Simulation summary

InGaZnO₄ (amorphous, low density, 4.75 g/cm³), In atom (bonded to 6 O at 2.09 to 2.41 Å), defect-free, quenched sample 6
functional: LAK on r2SCAN geometries
remark: such values missed their lab check, which had only other elements; a learned potential made the glass
indium-115 quadrupolar coupling C_Q: 239 MHz

amorphous mixed oxide of indium, gallium and zinc in the atomic proportions 4:1:1, In atom (bonded to 4 O; 3.79 Å from the defect) at an O vacancy (charge 0; the missing O was bonded to 2 In, 1 Ga and 1 Zn; nearest metals Ga at 1.3 Å, In at 2.0 Å, In at 2.4 Å, Zn at 2.5 Å and In at 3.5 Å)
functional: LAK on r2SCAN geometries
remark: such values missed their lab check, which had only other elements; a learned potential made the glass; the sign means little, as η is near 1
indium-115 quadrupolar coupling C_Q: -202 MHz